DFT-r2SCAN gives Sn3GeO8 (space group P-4m2) (+1% biaxial strain in the (110) plane) a static dielectric constant of 15.

r2SCANh predicts that Sb2Se2Te (space group R-3m) (uniaxially strained by -2% along [0001]) has a computed smallest direct gap of 0.568 eV.

DFT-r2SCAN predicts that PbCl2 (plumbous chloride) (space group P21/m) (under biaxial strain of +1% in the (100) plane) has an energy relative to the unstrained cell of 0.596 meV/atom and a mean in-plane stress, positive in tension of 0.310 GPa.

SOGGA gives spinel copper(II) gallate a magnetic moment of 0.1 μB per atom.